Calculated properties

## CsRbK2Zn2O4 in Amm2
rMS-RPBEl results
ΔH_mix relative to RbKZnO2 (I4mm) and CsKZnO2 (I4mm): 2.561 meV atom⁻¹